MgIn₂SnN₄ in No. 121 was studied in LDA, where its formation energy equals -0.5 eV/atom.
NiAu2Zn in Pmmm was studied in r²SCAN+rVV10, where its formation energy equals -0.1 eV/atom.
ordered Sn₀.₆Ge₀.₂Si₀.₂ in No. 160 was studied in BLYP (remark: doubtful: it includes the strain energy of another functional's geometry), where its formation energy equals 0.1 eV/atom.
SrGaAlS4 in P4/nbm was studied in MACE-MPA-0 (machine-learned potential), where its formation energy equals -1.3 eV/atom.